Computed values

NbFeAs (F-43m, no. 216) by TASK → hole effective mass (harmonic mean over directions) 0.907 m₀
Ge5SSe3Te (I4mm, no. 107) by DFT-r2SCAN → hole effective mass (harmonic mean over directions) 0.107 m₀
CdAt2 (I-42d, no. 122) by rev-vdW-DF2 → hole effective mass (harmonic mean over directions) 0.443 m₀, modulus of rigidity (Hill average) 5.36 GPa, isotropic Young's modulus in the Voigt–Reuss–Hill (VRH) scheme 13.82 GPa, C11 14.98 GPa, C12 7.49 GPa, C13 9.73 GPa
LiTlInNbTe4 (I222) by TASK → hole effective mass (harmonic mean over directions) 0.686 m₀